DFT results

Q: What does B3LYP-D4/C-PCM give for the second transition state for cleavage of the Mo–O bond in the MoO<sub>3</sub> cluster model MoO<sub>2</sub>(OH)-OMoO<sub>2</sub>OH by HF<sub>2</sub>⁻ in water (6 further explicit waters, etchant at 1 mol/L, a path on which the metal first binds the new group; at this point: Mo-F forms and H transfer)?
A: The Mo–O_LG distance (LG: leaving group) is 1.880 angstrom, the imaginary-mode frequency ν<sub>i</sub> (magnitude) is 52 1/cm, the forming Mo–F bond distance is 3.490 angstrom and the bond angle between the attacking and departing groups is 72 degrees.

Q: What does B3LYP-D4/C-PCM give for the intermediate in the aqueous cleavage of the Mo-O bond of MoO2(OH)-OMoO2OH (a cluster model of MoO3) by HF (no further explicit waters, etchant at 1 mol/L, a path on which the metal first binds the new group; at this point: with the bond whole and a new group other than water on the metal)?
A: The Mo–O_LG distance (LG: leaving group) is 1.908 angstrom, the Mo-F bond length (entering group) is 1.903 angstrom and the angle between the newly bound group and the leaving group at the reaction center is 138 degrees.

Q: What does ωB97X-D3(BJ) give for the gas-phase oxygen transfer Mo(EtCp)2 + N2O → MoO(EtCp)2 + N2?
A: The Mo–O internuclear separation for the new bond in the first-listed product is 1.70 angstrom, the Mayer bond order of the new Mo-O bond in the first product is 1.97 and the Hirshfeld charge of Mo in the first product is 0.52 e.